[DFT (r2SCAN)] LaPtIn3 (No. 107): ΔH_f = -0.7 eV atom⁻¹